ordered Ba0.5Sr0.5 in P-3m1 by r2SCAN-L => DOS within ~0.2 eV of EF 1.671 states/eV per atom, average band velocity magnitude at EF 1.939 10⁵ m/s
Na2CdF6 in Fm-3m by HSE06 hybrid DFT (remark: doubtful: a missing or small moment may come from starting with too little spin, or none) => DOS within ~0.2 eV of EF 0.657 states/eV per atom
HfTaNbAu in F-43m by HSE06 hybrid DFT => DOS within ~0.2 eV of EF 0.748 states/eV per atom, average band velocity magnitude at EF 3.968 10⁵ m/s, isotropic shear modulus μ (Hill approximation) 62.76 GPa, modulus of elasticity (Hill average) 168.2 GPa, elastic stiffness coefficient c11 237.8 GPa, elastic stiffness coefficient c12 144.4 GPa
Zr2CoSi2 in Immm by r2SCAN+rVV10 => DOS within ~0.2 eV of EF 0.546 states/eV per atom
EuB2 in I4/mmm, in the unit cell of EuC2 by HSE06 hybrid DFT => DOS within ~0.2 eV of EF 0.392 states/eV per atom, spin polarisation of the electronic states near the Fermi level 12.56 %, maximum site-projected spin moment 6.341 μ_B
vanadium monoboride (VB) in Pnma by OFR2 => DOS within ~0.2 eV of EF 0.262 states/eV per atom
TaSiCSn in R3m by TM => DOS within ~0.2 eV of EF 0.745 states/eV per atom, average band velocity magnitude at EF 3.481 10⁵ m/s
Ni2In in Fd-3m by MS-PBEl => DOS within ~0.2 eV of EF 1.187 states/eV per atom